Calculated properties

Task: estimate the GGA-PBEsol result for Zr4Co2In5 (P2/m, monoclinic) (wavelength: 555, thickness: 200).
Answer: CIELAB b* 1, CIELAB chroma 1, solar-weighted absorptance of a planar surface 42 %, luminous transmittance in daylight (200 nm film) 0.00 %, photon-energy span of the hyperbolic band 0.00 eV and ΔR between polarizations at 555 nm 3 points

Q: What does r²SCAN give for A15 Nb3Ga (wavelength: 520, thickness: 10)?
A: The CIELAB b* is 5, the CIELAB chroma is 5, the solar-weighted absorptance of a planar surface is 37 %, the luminous transmittance in daylight (10 nm film) is 18 %, the photon-energy span of the hyperbolic band is 0.00 eV and the ΔR between polarizations at 520 nm is 0 points.

Task: estimate the GGA-PBEsol result for Y2AgAl3 (Cm, monoclinic) (wavelength: 633, thickness: 10).
Answer: CIELAB b* -2, CIELAB chroma 2, solar-weighted absorptance of a planar surface 44 %, luminous transmittance in daylight (10 nm film) 27 %, photon-energy span of the hyperbolic band 0.00 eV and ΔR between polarizations at 633 nm 10 points

Q: What does r²SCAN give for MgPd5Te (P4/mmm) (wavelength: 500, thickness: 10)?
A: The CIELAB b* is 3, the CIELAB chroma is 3.5, the solar-weighted absorptance of a planar surface is 35 %, the luminous transmittance in daylight (10 nm film) is 22 %, the photon-energy span of the hyperbolic band is 0.00 eV and the ΔR between polarizations at 500 nm is 15 points.

Task: estimate the GGA-PBEsol result for Sc3Sb2Se (Immm) (wavelength: 555, thickness: 200).
Answer: CIELAB b* 0.0, CIELAB chroma 1, solar-weighted absorptance of a planar surface 55 %, luminous transmittance in daylight (200 nm film) 0.00 %, photon-energy span of the hyperbolic band 0.00 eV and ΔR between polarizations at 555 nm 1 points

Task: estimate the GGA-PBEsol result for Cu2TeSe2 (C2/m, monoclinic) (wavelength: 555, thickness: 200).
Answer: CIELAB b* 3, CIELAB chroma 3, solar-weighted absorptance of a planar surface 43 %, luminous transmittance in daylight (200 nm film) 0.00 %, photon-energy span of the hyperbolic band 1.07 eV and ΔR between polarizations at 555 nm 51 points

Task: estimate the r²SCAN result for ordered V5Ge1.5Si1.5 (Fmm2, orthorhombic) (wavelength: 800, thickness: 10).
Answer: CIELAB b* 3, CIELAB chroma 3, solar-weighted absorptance of a planar surface 42 %, luminous transmittance in daylight (10 nm film) 20 %, photon-energy span of the hyperbolic band 0.00 eV and ΔR between polarizations at 800 nm 1 points

Task: estimate the GGA-PBEsol result for Pt2Si (I4/mmm) (wavelength: 633, thickness: 10).
Answer: CIELAB b* 4, CIELAB chroma 4, solar-weighted absorptance of a planar surface 34 %, luminous transmittance in daylight (10 nm film) 27 %, photon-energy span of the hyperbolic band 0.00 eV and ΔR between polarizations at 633 nm 19 points

Q: What does GGA-PBEsol give for ErZn2 (Imma) (wavelength: 555, thickness: 200)?
A: The CIELAB b* is 8, the CIELAB chroma is 8, the solar-weighted absorptance of a planar surface is 38 %, the luminous transmittance in daylight (200 nm film) is 0.00 %, the photon-energy span of the hyperbolic band is 0.00 eV and the ΔR between polarizations at 555 nm is 23 points.

Task: estimate the GGA-PBEsol result for HfTi4Bi4 (I4/m, tetragonal) (wavelength: 555, thickness: 200).
Answer: CIELAB b* 5, CIELAB chroma 5, solar-weighted absorptance of a planar surface 48 %, luminous transmittance in daylight (200 nm film) 0.00 %, photon-energy span of the hyperbolic band 0.00 eV and ΔR between polarizations at 555 nm 4 points

Q: What does GGA-PBEsol give for InZr2Te4 (P2/m, monoclinic) (wavelength: 555, thickness: 200)?
A: The CIELAB b* is -5, the CIELAB chroma is 5, the solar-weighted absorptance of a planar surface is 59 %, the luminous transmittance in daylight (200 nm film) is 0.00 %, the photon-energy span of the hyperbolic band is 0.10 eV and the ΔR between polarizations at 555 nm is 14 points.

Task: estimate the r²SCAN result for SmCu2Si2 (I4/mmm, tetragonal) (wavelength: 633, thickness: 10).
Answer: CIELAB b* 1, CIELAB chroma 4, solar-weighted absorptance of a planar surface 46 %, luminous transmittance in daylight (10 nm film) 27 %, photon-energy span of the hyperbolic band 0.00 eV and ΔR between polarizations at 633 nm 3 points

Q: What does r²SCAN give for FeIr7 (Fm-3m, cubic) (wavelength: 633, thickness: 10)?
A: The CIELAB b* is 2, the CIELAB chroma is 2, the solar-weighted absorptance of a planar surface is 22 % and the luminous transmittance in daylight (10 nm film) is 10 %.

Q: What does GGA-PBEsol give for ThAsSe (P4/nmm, tetragonal) (wavelength: 555, thickness: 200)?
A: The CIELAB b* is -9, the CIELAB chroma is 9, the solar-weighted absorptance of a planar surface is 51 %, the luminous transmittance in daylight (200 nm film) is 0.00 %, the photon-energy span of the hyperbolic band is 0.97 eV and the ΔR between polarizations at 555 nm is 13 points.

Q: What does r²SCAN give for TaTe2 (P63/mmc, hexagonal) (wavelength: 633, thickness: 10)?
A: The CIELAB b* is -4, the CIELAB chroma is 4, the solar-weighted absorptance of a planar surface is 66 %, the luminous transmittance in daylight (10 nm film) is 49 %, the photon-energy span of the hyperbolic band is 0.00 eV and the ΔR between polarizations at 633 nm is 5 points.

Q: What does GGA-PBEsol give for fluorite-type CoSi2 (Fm-3m, cubic) (wavelength: 555, thickness: 200)?
A: The CIELAB b* is -15, the CIELAB chroma is 15, the solar-weighted absorptance of a planar surface is 43 %, the luminous transmittance in daylight (200 nm film) is 0.00 %, the photon-energy span of the hyperbolic band is 0.00 eV and the ΔR between polarizations at 555 nm is 0 points.

Q: What does r²SCAN give for InHf3N2 (P63/mmc, hexagonal) (wavelength: 633, thickness: 10)?
A: The CIELAB b* is 9, the CIELAB chroma is 9, the solar-weighted absorptance of a planar surface is 42 %, the luminous transmittance in daylight (10 nm film) is 21 %, the photon-energy span of the hyperbolic band is 0.00 eV and the ΔR between polarizations at 633 nm is 3 points.

Task: estimate the GGA-PBEsol result for GaNb3N4 (Pm-3m, cubic) (wavelength: 800, thickness: 10).
Answer: CIELAB b* 18, CIELAB chroma 19, solar-weighted absorptance of a planar surface 17 %, luminous transmittance in daylight (10 nm film) 46 %, photon-energy span of the hyperbolic band 0.00 eV and ΔR between polarizations at 800 nm 0 points

Task: estimate the r²SCAN result for HfTi5N5 (Cm, monoclinic) (wavelength: 496, thickness: 10).
Answer: CIELAB b* 6, CIELAB chroma 6, solar-weighted absorptance of a planar surface 33 %, luminous transmittance in daylight (10 nm film) 26 %, photon-energy span of the hyperbolic band 0.00 eV and ΔR between polarizations at 496 nm 4 points

Task: estimate the r²SCAN result for PbHgSe (Cmme, orthorhombic) (wavelength: 555, thickness: 200).
Answer: CIELAB b* -8, CIELAB chroma 8, solar-weighted absorptance of a planar surface 50 %, luminous transmittance in daylight (200 nm film) 0.00 %, photon-energy span of the hyperbolic band 0.00 eV and ΔR between polarizations at 555 nm 4 points

Task: estimate the r²SCAN result for Sc2AsS (R-3m, rhombohedral) (wavelength: 633, thickness: 10).
Answer: CIELAB b* -4, CIELAB chroma 5, solar-weighted absorptance of a planar surface 55 %, luminous transmittance in daylight (10 nm film) 53 %, photon-energy span of the hyperbolic band 0.00 eV and ΔR between polarizations at 633 nm 1 points

Task: estimate the GGA-PBEsol result for NaIn2Ga (P4/mmm) (wavelength: 633, thickness: 10).
Answer: CIELAB b* 1, CIELAB chroma 1, solar-weighted absorptance of a planar surface 12 %, luminous transmittance in daylight (10 nm film) 22 %, photon-energy span of the hyperbolic band 0.00 eV and ΔR between polarizations at 633 nm 2 points

Task: estimate the r²SCAN result for Sr3Ir (Cmcm, orthorhombic) (wavelength: 800, thickness: 10).
Answer: CIELAB b* 5, CIELAB chroma 5, solar-weighted absorptance of a planar surface 49 %, luminous transmittance in daylight (10 nm film) 39 %, photon-energy span of the hyperbolic band 0.00 eV and ΔR between polarizations at 800 nm 15 points

Task: estimate the GGA-PBEsol result for HfTa3C4 (Cmmm, orthorhombic) (wavelength: 633, thickness: 10).
Answer: CIELAB b* 17, CIELAB chroma 20, solar-weighted absorptance of a planar surface 38 %, luminous transmittance in daylight (10 nm film) 52 %, photon-energy span of the hyperbolic band 0.00 eV and ΔR between polarizations at 633 nm 2 points